Simulation summary

| Compound | Case | Theory | Shortest bond length from Hf to the ligand's carboxyl O [Å] | Longest bond length from Hf to the ligand's carboxyl O [Å] | Shortest bond length from Hf to the ligand's amine N [Å] | Longest bond length from Hf to the ligand's amine N [Å] | Shortest bond length from Hf to hydroxide [Å] | Longest bond length from Hf to hydroxide [Å] |
|---|---|---|---|---|---|---|---|---|
| aqueous-phase [Hf(C$_{2}$H$_{4}$NO$_{2}$)$_{2}$(OH)$_{3}$]− | pentagonal bipyramidal, singlet, ligand bound by 2 amine N and 2 carboxyl O; ligand, in any protonation state: glycinate | B3LYP-D4/C-PCM with no outer waters | 2.228 | 2.253 | 2.394 | 2.407 | 2.056 | 2.072 |